DFT results

NaH3N3C3O3Cl (R3m), -0.75% biaxial strain in the (0001) plane | r2SCAN | computed bandgap: 5.44 eV